Calculated properties

ZrF4 [P2/c]
functional: GLLB-SC
calculated Eg: 10.1 eV